DFT results

According to LDA, Ag3AuIn8 (Ibam) (remark: doubtful: it includes the strain energy of another functional's geometry) has a ΔH_f of -0.1 eV/atom.